| formula | symmetry | system | functional | remark | result | observed |
|---|---|---|---|---|---|---|
| SrCd2Bi2 | P-3m1 | - | r2SCAN | - | bulk modulus 37 GPa | - |
| VCl3 | - | sheet | LDA+U | - | ionization potential 7.22 eV | - |
| dimanganese boride (Mn2B) | I4/mcm, No. 140 | -1.5% equibiaxial strain in (001) | LDA | - | calculated band gap 0.00 eV | unstrained Mn2B (phase not stated): band gap = 0 eV (a metal, no gap) |
| Ta8V | I4/mmm, No. 139 | cell parameters taken from VMo8 | PBEsol | - | density of states within about 0.2 eV of the Fermi level 1.168 states/eV per atom; shear modulus (Hill average) 96.94 GPa; Young's modulus (Hill average) 264.7 GPa; elastic constant C11 452.9 GPa; elastic constant C12 268.2 GPa; elastic constant C13 262.9 GPa | - |
| Zn4PbSSe4 | I-4m2, No. 119 | - | GAM | - | mean electron effective mass 0.57 electron masses | - |
| CoNi3Sn2 | P-3m1 | -1.2% biaxial strain in the (0001) plane | HSE06 | - | volume 13.1 Å³ per atom | - |
| MgS | Cmcm | - | HSE06 | - | mean electron effective mass 0.50 electron masses | - |
| Zr2Ti3Si4 | P21/c | - | r2SCAN | - | lattice constant a 6.830 Å; lattice constant b 6.819 Å; lattice constant c 6.637 Å; density 4.981 g/cm³; mean distance to the nearest neighbour 2.541 Å; β of the conventional cell 109.0 ° | - |
| V2NbWC3 | R3m, No. 160 | - | PBEsol | - | formation energy -0.42 eV per atom | - |
| In3Al2As2Sb3 | Cm | +2% biaxial strain in the (001) plane | AK13 | - | calculated smallest direct gap 0.868 eV | - |
| ordered In0.5Ga0.5P0.5As0.5 | Pmm2, No. 25 | - | r2SCAN | - | calculated band gap 0.73 eV | - |
| tin tetrafluoride (SnF4) | C2/c, No. 15 | at p = 1 GPa | mBJ | doubtful | hole mass (harmonic mean over directions) 4.195 m_e | - |